Computed values

Crystal, Space group, System, Functional, Remark, Result
beta-Ti₃Au, -, "silicon substitutional on gold (Si_Au), 1 in 8", r²SCAN+SOC, -, density of states within about 0.4 eV of the Fermi level 0.973 states/eV per atom
tetragonal TaNb₂Mo₅ (100), #139, 4.5 Å film, r²SCAN+SOC, doubtful, density of states within about 0.2 eV of the Fermi level 1.271 states/eV per atom
SrCa2Te3, Immm, "(001) surface, 13.6 Å film", PBEsol, -, surface energy 0.71 J/m²
MgZnO2, I-42d, "Mn substituting for Zn, under +0.75% of biaxial strain in the (001) plane, 1 in 8", SCAN, -, net spin moment of the cell 5 μB; largest spin moment on one atom 4.394 μB
InGa5PAs5, P2, "Fe substituting for Ga (site 2 of 3), 1 in 10", r²SCAN+rVV10, -, computed gap between filled and empty levels 0.028 eV
pyrite-type GeN2, Pa-3, "(001) surface, 4.7 Å film", r²SCAN, -, electron affinity 3.79 eV
tetragonal Ni₃In (100), #139, 7.5 Å film, PBEsol, -, density of states within about 0.2 eV of the Fermi level 1.405 states/eV per atom
monoclinic MgSbSe₂I (010), #12, 8.1 Å film, HSE06, -, computed band gap 2.34 eV
tetragonal SrAu₂Ge₂ (110), #129, 4.4 Å film, r²SCAN+SOC, -, work function 3.34 eV
Ca5Mg, P-62m, "neutral Ca vacancy (next to 10 Ca and 2 Mg), 36-atom cell", r²SCAN, -, density of states within about 0.4 eV of the Fermi level 1.030 states/eV per atom
orthorhombic Li₅NBr₂, #71, "neutral bromine on the nitrogen site (Br_N), 40-atom cell, from the pure elements", SevenNet-0+D3(BJ) (machine-learned potential), -, formation energy 0.49 eV
tetragonal CaPdAgSi₂, #119, -, PET-OMAD-S (machine-learned potential), -, formation energy -0.58 eV per atom
Hf2Cu2GeSiBi2, P-4m2, -, r²SCAN, -, lattice constant a 3.840 Å; lattice constant c 10.53 Å; density 10.73 g/cm³; mean distance to the nearest neighbour 2.747 Å; mean distance from Bi to its 8 nearest neighbours 2.866 Å
Fe7Ni2, -, "(0001) film, about 7 Å thick ({111} on the underlying cubic axes), with Mn for the outermost Fe", HSE06, -, work function 3.37 eV
Cr3Pt3Au2, Cmmm, -, HSE06, not the ground state; doubtful: the cell and its end members may not have kept one structure, energy of mixing from Cr3Pt5 and Cr3Au5 in the Cmmm structure 26.01 meV/atom
orthorhombic ScOBr, #59, "free-standing 2D crystal, 3 layers", HSEsol, -, electron affinity 3.36 eV
rhombohedral Sr₃IrO₆, #148, "chlorine substitutional on oxygen (Cl_O) (site 1 of 2), 1 in 24", revPBE0, not the ground state, computed widest gap near the Fermi level 2.087 eV; computed gap between filled and empty levels 2.087 eV; net spin moment of the cell 11 μB; largest spin moment on one atom 1.494 μB
tetragonal NbPd₄ (100), #87, 15.6 Å film, r²SCAN, -, work function 4.37 eV
orthorhombic FrRbMnF₅, #47, "chlorine substitutional on fluorine (Cl_F) (5-fold site), 1 in 20", PBEsol, doubtful, computed widest gap near the Fermi level 1.002 eV
tetragonal Sc₂Sn₃Bi, #141, "zinc substitutional on tin (Zn_Sn) (next to 2 Bi, 6 Sc and 4 Sn), 1 in 12", r²SCAN, -, density of states within about 0.4 eV of the Fermi level 0.441 states/eV per atom
tetragonal Cu₂ZnBr₄, #121, -, HSE06, -, computed band gap 2.86 eV
HfNbSn, I4/mmm, "(001) surface, 15.2 Å film", HSE06, -, density of states within about 0.2 eV of the Fermi level 0.258 states/eV per atom
chalcopyrite MgSiAs2, I-42d, "In substituting for Si, 1 in 16", PBEsol, -, substitution energy 0.87 eV
tetragonal Ir₃Si, #140, "lead substitutional on silicon (Pb_Si), 1 in 8", LDA, doubtful: it includes the strain energy of another functional's geometry, substitution energy 4.16 eV